When Al$_{\mathrm{Ga}}$ in indium gallium zinc oxide (InGaZnO$_4$) [P2/m] (Ga and Zn ordered in rows, charge 0, Cs symmetry, atom: the defect's Al, with 5 O as neighbours) is calculated with r²SCAN, the Einstein wavenumber ν̃_E in the stiffest direction with the remaining atoms held fixed is 507 cm⁻¹, the middle principal Einstein frequency of the atom with the rest of the lattice held fixed is 495 cm⁻¹ and the Einstein wavenumber along the softest principal axis (all other atoms fixed) is 351 cm⁻¹. When C on O's site next to interstitial H in bixbyite In2O3 [Ia-3] (charge -1, C1 symmetry, atom: the defect's H, with 1 C as neighbours) is calculated with r²SCAN, the Einstein wavenumber ν̃_E in the stiffest direction with the remaining atoms held fixed is 2933 cm⁻¹, the middle principal Einstein frequency of the atom with the rest of the lattice held fixed is 911 cm⁻¹ and the Einstein wavenumber along the softest principal axis (all other atoms fixed) is 635 cm⁻¹. When B$_{\mathrm{i}}$ in m-hafnium(IV) oxide (charge +3, C1 symmetry, atom: the defect's B, with 4 O and 3 Hf as neighbours) is calculated with r²SCAN (remark: the structure may be metastable in r2SCAN), the Einstein wavenumber ν̃_E in the stiffest direction with the remaining atoms held fixed is 1008 cm⁻¹, the middle principal Einstein frequency of the atom with the rest of the lattice held fixed is 923 cm⁻¹ and the Einstein wavenumber along the softest principal axis (all other atoms fixed) is 628 cm⁻¹. We ran r²SCAN on O on C's site next to Si on C's site in 4H-SiC [P63mc] (4H polytype, charge 0, C1 symmetry, atom: the defect's O, with 2 Si as neighbours) and found that its Einstein wavenumber ν̃_E in the stiffest direction with the remaining atoms held fixed is 824 cm⁻¹, its middle principal Einstein frequency of the atom with the rest of the lattice held fixed is 421 cm⁻¹ and its Einstein wavenumber along the softest principal axis (all other atoms fixed) is 330 cm⁻¹. When F$_{\mathrm{O}}$ in alpha-aluminum(III) oxide (charge +1, C2 symmetry, atom: the defect's F, with 4 Al as neighbours) is calculated with RPBE at r2SCAN's lattice, the Einstein wavenumber ν̃_E in the stiffest direction with the remaining atoms held fixed is 418 cm⁻¹. When Ga on Si's site next to P on Si's site in alpha-quartz SiO2 [P3221] (charge 0, C1 symmetry, atom: the defect's P, with 4 O as neighbours) is calculated with RPBE at r2SCAN's lattice, the Einstein wavenumber ν̃_E in the stiffest direction with the remaining atoms held fixed is 801 cm⁻¹. We ran r²SCAN on As$_{\mathrm{Si}}$–B$_{\mathrm{Si}}$ in elemental silicon (Si) (charge 0, C3v symmetry, atom: the defect's B, with 3 Si and 1 As as neighbours) and found that its Einstein wavenumber ν̃_E in the stiffest direction with the remaining atoms held fixed is 573 cm⁻¹, its middle principal Einstein frequency of the atom with the rest of the lattice held fixed is 568 cm⁻¹ and its Einstein wavenumber along the softest principal axis (all other atoms fixed) is 475 cm⁻¹. When N on Al's site in wurtzite AlN [P63mc] (charge +2, C3v symmetry, atom: the defect's N, with 4 N as neighbours) is calculated with RPBE at r2SCAN's lattice, the Einstein wavenumber ν̃_E in the stiffest direction with the remaining atoms held fixed is 628 cm⁻¹. When O$_{\mathrm{i}}$ in zinc monoxide (ZnO) (charge +1, C1 symmetry, atom: the defect's O, with 1 O and 2 Zn as neighbours) is calculated with r²SCAN (remark: a nearby empty level may soften the modes too much), the Einstein wavenumber ν̃_E in the stiffest direction with the remaining atoms held fixed is 733 cm⁻¹, the middle principal Einstein frequency of the atom with the rest of the lattice held fixed is 432 cm⁻¹ and the Einstein wavenumber along the softest principal axis (all other atoms fixed) is 156 cm⁻¹. We ran r²SCAN on B$_{\mathrm{Ga}}$ in gallium mononitride (GaN) (charge 0, C3v symmetry, atom: the defect's B, with 4 N as neighbours) and found that its Einstein wavenumber ν̃_E in the stiffest direction with the remaining atoms held fixed is 628 cm⁻¹, its middle principal Einstein frequency of the atom with the rest of the lattice held fixed is 618 cm⁻¹ and its Einstein wavenumber along the softest principal axis (all other atoms fixed) is 610 cm⁻¹. When N$_{\mathrm{Ge}}$–Si$_{\mathrm{Ge}}$ in germanium (Ge) (at the measured lattice, charge 0, Cs symmetry, atom: the defect's Si, with 1 N and 3 Ge as neighbours) is calculated with r²SCAN, the Einstein wavenumber ν̃_E in the stiffest direction with the remaining atoms held fixed is 417 cm⁻¹, the middle principal Einstein frequency of the atom with the rest of the lattice held fixed is 338 cm⁻¹ and the Einstein wavenumber along the softest principal axis (all other atoms fixed) is 329 cm⁻¹. We ran HSE06 at r2SCAN's lattice on Si$_{\mathrm{N}}$–V$_{\mathrm{N}}$ in β-trisilicon tetranitride [P6$_3$/m] (charge +2, C1 symmetry, atom: the defect's Si, with 1 N and 3 Si as neighbours) and found that its Einstein wavenumber ν̃_E in the stiffest direction with the remaining atoms held fixed is 550 cm⁻¹. When Si$_{\mathrm{Hf}}$–H$_{\mathrm{i}}$ in ordered Hf$_{0.5}$Zr$_{0.5}$O$_2$ [Pc] (polar orthorhombic phase, Hf and Zr in alternate (001) planes, charge +1, C1 symmetry, atom: the defect's H, with 1 O and 1 Zr as neighbours) is calculated with r²SCAN (remark: the structure may be metastable in r2SCAN), the Einstein wavenumber ν̃_E in the stiffest direction with the remaining atoms held fixed is 3418 cm⁻¹, the middle principal Einstein frequency of the atom with the rest of the lattice held fixed is 1139 cm⁻¹ and the Einstein wavenumber along the softest principal axis (all other atoms fixed) is 550 cm⁻¹. When Si$_{\mathrm{As}}$–H$_{\mathrm{i}}$ in gallium monoarsenide (GaAs) (charge 0, nearly C3v symmetry, atom: the defect's Si, with 1 H and 3 Ga as neighbours) is calculated with r²SCAN, the Einstein wavenumber ν̃_E in the stiffest direction with the remaining atoms held fixed is 395 cm⁻¹, the middle principal Einstein frequency of the atom with the rest of the lattice held fixed is 369 cm⁻¹ and the Einstein wavenumber along the softest principal axis (all other atoms fixed) is 368 cm⁻¹. We ran r²SCAN on Ca on Zr's site next to interstitial H in monoclinic ZrO2 [P21/c] (charge -1, C1 symmetry, atom: the defect's H, with 1 O, 1 Ca and 1 Zr as neighbours) and found that its Einstein wavenumber ν̃_E in the stiffest direction with the remaining atoms held fixed is 3116 cm⁻¹, its middle principal Einstein frequency of the atom with the rest of the lattice held fixed is 1195 cm⁻¹ and its Einstein wavenumber along the softest principal axis (all other atoms fixed) is 738 cm⁻¹. We ran r²SCAN on B on C's site next to Be on C's site in C [Fd-3m] (charge 0, nearly C3v symmetry, atom: the defect's B, with 3 C and 1 Be as neighbours) and found that its Einstein wavenumber ν̃_E in the stiffest direction with the remaining atoms held fixed is 1040 cm⁻¹, its middle principal Einstein frequency of the atom with the rest of the lattice held fixed is 1032 cm⁻¹ and its Einstein wavenumber along the softest principal axis (all other atoms fixed) is 663 cm⁻¹. We ran r²SCAN on B$_{\mathrm{Mg}}$–Na$_{\mathrm{Mg}}$ in magnesium monoxide (MgO) (charge 0, Cs symmetry, atom: the defect's B, with 3 O, 1 Na and 2 Mg as neighbours) and found that its Einstein wavenumber ν̃_E in the stiffest direction with the remaining atoms held fixed is 1047 cm⁻¹, its middle principal Einstein frequency of the atom with the rest of the lattice held fixed is 957 cm⁻¹ and its Einstein wavenumber along the softest principal axis (all other atoms fixed) is 652 cm⁻¹. When F on O's site next to interstitial H in ZrSiO4 [I41/amd] (charge -1, C1 symmetry, atom: the defect's F, with 1 Si, 1 H, 2 Zr and 1 O as neighbours) is calculated with r²SCAN (remark: a nearby empty level may soften the modes too much), the Einstein wavenumber ν̃_E in the stiffest direction with the remaining atoms held fixed is 409 cm⁻¹, the middle principal Einstein frequency of the atom with the rest of the lattice held fixed is 345 cm⁻¹ and the Einstein wavenumber along the softest principal axis (all other atoms fixed) is 294 cm⁻¹. When Al$_{\mathrm{Si}}$ in sinoite (disilicon dinitride oxide) (charge -1, C1 symmetry, atom: the defect's Al, with 1 O and 3 N as neighbours) is calculated with r²SCAN, the Einstein wavenumber ν̃_E in the stiffest direction with the remaining atoms held fixed is 571 cm⁻¹, the middle principal Einstein frequency of the atom with the rest of the lattice held fixed is 523 cm⁻¹ and the Einstein wavenumber along the softest principal axis (all other atoms fixed) is 503 cm⁻¹.